{"compound": "amorphous InGaZnO4 of low density (5.53 g/cm³)", "system": "O atom (neighbours Ga at 1.96 Å (which has 4 O), In at 2.21 Å (5 O), In at 2.21 Å (5 O), In at 2.23 Å (6 O)), defect-free, quenched sample 8", "method": "HSE06 ΔSCF on r2SCAN geometries", "remark": "not checked against measurements; a learned potential made the glass", "O 1s XPS binding energy shift vs. the mean over O atoms in the defect-free film [eV]": 0.43}
{"compound": "OH-terminated amorphous SiO₂ (4.1 OH nm⁻²)", "system": "MoCl5 adsorbed on a full inhibitor layer of (tert-butyl)(dimethylamino)dimethylsilane (bound by SiMe2(tBu)(NMe2) + H* → SiC6H15* + C2H7N; 2.1 per nm²), less one molecule per cell,, surface cell area 1.45 nm²", "method": "transition-state theory on r2SCAN+rVV10", "remark": "not checked against measurements; one patch of a glass that a learned potential made; the slab has a lower form; with estimated vibrations", "Arrhenius activation energy of molecular desorption at 400 °C [eV]": 0.77, "log₁₀ of the Arrhenius prefactor for desorption of the intact molecule, in s⁻¹, at 400 °C": 17.8, "log10 of the rate constant for non-dissociative desorption in s⁻¹ at 250 °C": 10.3, "log10 of the rate constant for non-dissociative desorption in s⁻¹ at 400 °C": 12.0, "log10 of the rate constant for non-dissociative desorption in s⁻¹ at 550 °C": 13.1}